At the AM05 level, Mg4CdZnO6 in P-3m1 shows a conduction-band effective mass of 0.34 mₑ.

At the DFT-r2SCAN level, Mg1 P1 Pt1 in P$\bar{6}$m2 shows a heat of formation of -0.73 eV per atom.

At the DFT-r2SCAN level, Be4 Cd1 S5 in I$\bar{4}$m2 shows a heat of formation of -1.10 eV per atom.

At the WC level, Ge1 Sn1 in Pmma (at 4 GPa) shows a density of states N(E) averaged over approximately E$_{F}$ ± 0.2 eV of 0.078 states/eV per atom.

At the DFT-PBEsol level, Hf3TaC in Pm-3m shows a minimum optical phonon frequency ω$_{min}$ at the Γ point (imaginary modes negative) of 104.4 cm⁻¹.

According to DFT-PBEsol, In1 Ir1 Rh1 Ti1 in I$\bar{4}$m2 has a density of states N(E) averaged over approximately E$_{F}$ ± 0.2 eV of 0.301 states/eV per atom and an average band velocity magnitude at E$_{F}$ of 6.320 10⁵ m/s.

At the DFT-PBEsol level, In1 Rh7 in Fm$\bar{3}$m shows a minimum optical phonon frequency ω$_{min}$ at the Γ point (imaginary modes negative) of 101.3 cm⁻¹.

At the DFT-PBEsol level, Cu2 Sr1 Zr1 in P4/mmm shows a heat of formation of 0.01 eV per atom.